{"compound": "UPSe", "space_group": "P4/nmm", "system": "+2.4% uniaxial strain along [001], other dimensions held", "method": "hybrid DFT (HSE06)", "theoretical energy band gap [eV]": 0.00}
{"compound": "CoCsS2", "space_group": "No. 71", "system": "ε_biax = -1.5% in the (100) plane", "method": "DFT (r2SCAN)", "theoretical energy band gap [eV]": 0.00}
{"compound": "Sb8Se9", "space_group": "No. 166", "system": "ε_biax = -1% in the (0001) plane", "method": "hybrid DFT (HSE06)", "theoretical energy band gap [eV]": 0.00}
{"compound": "NiPd2CoFe4", "space_group": "No. 139", "system": "ε_biax = +1.2% in the (001) plane", "method": "hybrid DFT (HSE06)", "theoretical energy band gap [eV]": 0.00}